First-principles data

PBEsol gives a neutral O vacancy in hexagonal YCsO2 (space group P63/mmc, No. 194) (32-atom cell, chemical potentials of the pure elements) a formation energy of 6.58 eV.